First-principles data

Q: What does RPA@r²SCAN give for VRh (Pmma)?
A: The formation energy is -0.38 eV/atom.

Q: What does HSE12 give for Mn3NP (Cmcm) (NSP calculation)?
A: The volume is 9.5 Å³/atom.